Calculated properties

optB88-vdW run on Sr3Li4Si2 (C2/m) (remark: doubtful: it includes the strain energy of another functional's geometry) finished: formation energy = -0.28 eV/atom
RPA@r2SCAN run on Ti2TaAl3 (Cmmm) finished: formation energy = -0.36 eV/atom
PBEsol run on In2NP (P3m1), P3m1-ordered, unlike-pair fraction 12% finished: formation energy = 0.03 eV/atom
LDA run on LuSiO (R-3m) finished: formation energy = -2.35 eV/atom
HSE06 run on V2Ta3Si4 (P21/c) (remark: doubtful: it includes the strain energy of another functional's geometry) finished: formation energy = -0.63 eV/atom
r2SCAN-L run on CoCuO4 (Cmmm) (remark: doubtful: it includes the strain energy of another functional's geometry) finished: formation energy = -0.70 eV/atom
PBEsol run on L12 NbRu3 (Pm-3m) finished: formation energy = -0.12 eV/atom
HSE06 run on MgCoNi3O8 (R-3m) finished: formation energy = -1.14 eV/atom
PBEsol run on Cd5S2SeTe2 (Cm) finished: formation energy = -0.49 eV/atom
rSCAN run on Pb2Zn2STe3 (R3m) (remark: doubtful: it includes the strain energy of another functional's geometry) finished: formation energy = -0.39 eV/atom
SOGGA run on Hf2ZnAl (P4/mmm) finished: formation energy = -0.28 eV/atom
r2SCAN+rVV10 run on Hf2Zr2Se7Te (Pm) (remark: doubtful: it includes the strain energy of another functional's geometry) finished: formation energy = -1.49 eV/atom
HSE06 run on Fe2NiRhGe8 (Immm) (remark: doubtful: it includes the strain energy of another functional's geometry) finished: formation energy = 0.06 eV/atom
PBEsol run on TiV3C3 (R3m) finished: formation energy = -0.57 eV/atom
HSE06 run on TiNiCl6 (P-31m) (remark: doubtful: it includes the strain energy of another functional's geometry) finished: formation energy = -1.45 eV/atom
PET-OMat-S (machine-learned potential) run on MnNi5Cu2 (I4/mmm) finished: formation energy = -0.04 eV/atom
WC run on FeAsP (P2/m) (remark: doubtful: it includes the strain energy of another functional's geometry) finished: formation energy = -0.43 eV/atom
r2SCAN+rVV10 run on Sr4CoNi3Ga8 (Cm) finished: formation energy = -0.44 eV/atom
r²SCAN run on Fe3Pt4Cu (P4/mmm) finished: formation energy = -0.31 eV/atom
BEEF-vdW run on La2Ag3Pd (Pmm2) finished: formation energy = -0.43 eV/atom
PBEsol run on normal spinel Mg2SnO4 finished: formation energy = -2.35 eV/atom
MACE-MPA-0 (machine-learned potential) run on Ca2LaYGa4Si4 (C2/m) finished: formation energy = -0.55 eV/atom
MS-PBEl run on CsKBi3 (Fmmm) (remark: doubtful: it includes the strain energy of another functional's geometry) finished: formation energy = -0.28 eV/atom
RPA@r2SCAN run on SrGa2As2 (R-3m) finished: formation energy = -0.75 eV/atom